First-principles data

- cubic O3Y2 in No. 206, (Si_Y–Ge_Y) defect complex, charge +2, on the Y site with 6 O at 2.25 to 2.33 Å, atom: O with 1 Ge at 1.78 Å and 2 Y at 2.36 to 2.39 Å, 1.8 Å from the defect: PBEsol ΔSCF on r2SCAN geometries (remark: such values missed their lab check) O 1s core-level shift relative to the perfect crystal 1.01 eV
- aqueous [Ce(C2H4O7P2)(H2O)4]⁻, roughly pentagonal bipyramidal, doublet, ligand bound by 3 phosphoryl O, protonated at alcohol O; ligand, in any protonation state: 1-hydroxyethane-1,1-diphosphonate: ωB97M-V/SMD//B3LYP-D4 with no outer waters ε_HOMO -8.583 eV, E_LUMO (possibly a diffuse state) 0.448 eV, continuum solvation energy -682.3 kJ/mol, electric dipole moment μ (centre-of-mass origin) 32.48 D
- Ni2Si in No. 62, Ir_Ni, most stable of the symmetry-inequivalent sites: PBEsol on r2SCAN geometries (remark: not checked against measurements) dissolution energy of Ir with elemental bulk Ir and Ni as reference states 0.16 eV
- the reaction MoO2F2* → MoO2F* + F* on Mo(110) precovered with 10.7 Si per nm², 1.12 nm² cell: harmonic transition-state theory on rev-vdW-DF2 (remark: this method missed its lab check on clean surfaces' barriers; the surface itself rearranges; an adsorbed state may be short-lived; no saddle, as the path falls straight to the products; may be too fast, as any rise to the separated fragments isn't counted) 200 °C forward rate constant, log10(k/s⁻¹) 12.1, 300 °C forward rate constant, log10(k/s⁻¹) 12.2, 400 °C forward rate constant, log10(k/s⁻¹) 12.3